First-principles data

We ran r2SCAN on Ti on W's site at the top of the slip by 1/2[1-11] on (110) in tungsten (Im-3m) and found that its Bader charge of Ti at the site nearest the fault plane is 1.25 e, its d_min(Ti–X) at the site nearest the fault plane, X = any neighboring atom is 2.756 Å, its Q_Bader(Ti), far from the fault is 1.28 e, its distance between Ti and its closest neighboring atom, far from the fault is 2.753 Å and its ΔV_rel at a site remote from the fault plane is -0.5 Å³.